At the GAM level, Cd5S2Te3 [Imm2, No. 44] shows a calculated electronic band gap of 0.50 eV.

According to r²SCAN+D3(BJ), a sheet of ZrTeSe4 [P2/m, No. 10] (2-layer) has an ionization potential of 5.83 eV.

According to PET-OMat-S (machine-learned potential), Pb5SnSeS5 [Pm, No. 6] has an isotropic shear modulus μ (Hill approximation) of 22.04 GPa, a polycrystalline Young's modulus (Hill) of 56.51 GPa, a highest Gamma-point phonon wavenumber of the calculated cell of 220.2 cm^-1, a Pb5SnS6–Pb5SnSe6 mixing energy (P2/m endmembers as reference) of 2.117 meV/atom, a Voigt-Reuss-Hill Poisson ratio ν_VRH of 0.282 and a speed of sound (longitudinal, polycrystalline) of 3.208 km s⁻¹.

At the r2SCAN level, a neutral Ta-site vacancy (site 2 of 3) in Ta3MoC2 (tantalum molybdenum carbide) [P3m1, No. 156] (24-atom supercell) shows an average DOS within approximately ±0.4 eV of the Fermi level of 0.426 states/eV per atom.

According to MACE-MPA-0 (machine-learned potential), intermetallic CoNi2Zn [I4/mmm, No. 139] has an isotropic shear modulus μ (Hill approximation) of 71.57 GPa, a polycrystalline Young's modulus (Hill) of 188.6 GPa, an elastic constant C11 of 222.4 GPa, an elastic constant C12 of 121.8 GPa, an elastic constant C13 of 158.1 GPa and an elastic constant C33 of 253.2 GPa.

At the HSE06 level, a sheet of SnPt2Se6 (tin platinum selenide) shows a calculated largest energy gap near the Fermi level of 2.320 eV and a calculated energy gap between occupied and unoccupied states of 2.320 eV.

At the PBEsol level, a Re dopant on a Hg site in tiemannite (mercury(II) selenide) (1 in every 16 substituted) (remark: doubtful: it includes the strain energy of another functional's geometry) shows a substitution energy E_sub of 2.96 eV.

According to DSH, a Si dopant on an O site (site 1 of 5) in CaGe2O5 [P-1, No. 2] (1 in every 20 substituted) has a calculated largest energy gap near the Fermi level of 3.770 eV and a calculated energy gap between occupied and unoccupied states of 3.770 eV.

At the PBEsol level, a (11-20) film of intermetallic NiCuAl3 (thickness of about 8 Å, with substitution of the outermost Al by In) (remark: doubtful) shows an average DOS within approximately ±0.2 eV of the Fermi level of 0.549 states/eV per atom.

At the AM05 level, Ag6AsPS6 [R3, No. 146] (remark: doubtful: it includes the strain energy of another functional's geometry) shows an Ag3AsS3–Ag3PS3 mixing energy (R3c endmembers as reference) of 0.122 meV/atom.

At the MS-B86bl level, a (100)-oriented surface of AgPS [Pnma, No. 62] (5.9 Å thick layer) shows an ionization potential of 4.50 eV.

At the r²SCAN+rVV10 level, a Cd dopant on a W site in wolframite-type magnesium wolframate (1 in every 4 substituted) shows a cell spin magnetic moment of 4 μ_B and a largest on-site spin moment of 0.938 μ_B.

At the BLYP level, a (110) film of intermetallic Ti2TaIr (thickness of about 9 Å, with substitution of the outermost Ir by Rh) shows an average DOS within approximately ±0.2 eV of the Fermi level of 1.022 states/eV per atom.

At the r²SCAN+SOC level, a Ba dopant on a La site (site 4 of 4) in intermetallic La4Au3Ag [Pm, No. 6] (1 in every 16 substituted) shows an average DOS within approximately ±0.4 eV of the Fermi level of 0.815 states/eV per atom.

According to PBEsol, intermetallic VRh2Ga [I4/mmm, No. 139] has an average DOS within approximately ±0.4 eV of the Fermi level of 0.877 states/eV per atom, a spin polarization near EF of 17.41 % and a largest on-site spin moment of 0.227 μ_B.

In experiments on CoO (Fm-3m), the work function is 4.6 eV (photoemission spectroscopy). At the r2SCAN level, a (10-10)-oriented surface of CoO (cobaltous oxide) [P6_3mc, No. 186] (11.7 Å thick layer) (remark: not the ground state; doubtful) shows a vacuum work function of 5.82 eV.

At the PBEsol+U level, Mg6CoNiO8 (magnesium cobalt nickel oxide) [P4/mmm, No. 123] shows a calculated largest energy gap near the Fermi level of 1.271 eV and a calculated energy gap between occupied and unoccupied states of 1.271 eV.

According to r²SCAN+D3(BJ), a (010)-oriented surface of SrMgZn2F8 (strontium magnesium zinc fluoride) [Cmmm, No. 65] (10.6 Å thick layer) has a conduction band minimum below the vacuum level of 2.58 eV.

According to MGGAC, a neutral B interstitial defect in 312 MAX phase Hf3C2Sn (36-atom supercell) has an average DOS within approximately ±0.4 eV of the Fermi level of 0.280 states/eV per atom.

According to PBEsol, Zr7TiN8 (zirconium titanium nitride) [P4/mmm, No. 123] has an average DOS within approximately ±0.4 eV of the Fermi level of 0.334 states/eV per atom.

According to PET-OMAD-S (machine-learned potential), a neutral Sb-site vacancy (site 1 of 2) in ScSb (scandium monoantimonide) [P6_3/mmc, No. 194] (in the antimony-rich limit, using a cell of 32 atoms) has an energy of formation of 3.18 eV.

According to PBEsol, ThSnI6 (thorium tin iodide) [P-31c, No. 163] has a calculated largest energy gap near the Fermi level of 1.727 eV and a calculated energy gap between occupied and unoccupied states of 1.727 eV.

At the rVV10 level, a sheet of Hf3TiS2Se6 [C2/m, No. 12] (1L) shows a cleavage energy of 0.38 J m⁻².

According to PBEsol+DMFT, a neutral O-site vacancy (3-fold site) in BaMnS2O8 [P321, No. 150] (36-atom supercell) has a largest paramagnetic-state d-shell local moment at long times of 4.858 μ_B and a max. instantaneous d moment of 4.873 μ_B.

According to PBEsol, a S dopant on a Br site (site 2 of 3) in a sheet of AuAlClBr3 (1 in every 18 substituted) (remark: doubtful) has an ionization potential of 6.47 eV.

At the WC level, a (001) film of intermetallic Pt4NiCu4 (≈7-Å-thick layer, indices in the ordered crystal's lattice basis) shows a vacuum work function of 5.00 eV.

At the MACE-MPA-0 (machine-learned potential) level, a Pb dopant on an In site (next to 6 Cu) in intermetallic CoCuIn2 [P6/mmm, No. 191] (1 in every 18 substituted) shows a substitution energy E_sub of 0.50 eV.

At the vdW-DF-cx level, Ba4AuGa [P4/mmm] shows an average DOS within approximately ±0.4 eV of the Fermi level of 0.889 states/eV per atom.

According to r²SCAN+rVV10, Ga3As2Sb [Cmc21] has a calculated lowest direct band-gap energy E_dir of 0.492 eV.

According to AM05, the neutral N self-interstitial in Ta2Nb2VN5 (tantalum niobium vanadium nitride) [P-6m2, No. 187] (relative to the pure elements, supercell of 40 atoms) (remark: doubtful: it includes the strain energy of another functional's geometry) has an energy of formation of 3.43 eV.

At the OFR2 level, intermetallic Fe2Al [P-3m1, No. 164] shows a net magnetization of 1.45 μ_B/atom.

At the PBEsol level, intermetallic Sc3Fe7Ga2 [C2/m, No. 12] shows an average DOS within approximately ±0.4 eV of the Fermi level of 0.833 states/eV per atom, a spin polarization near EF of -6.71 % and a largest on-site spin moment of 1.782 μ_B.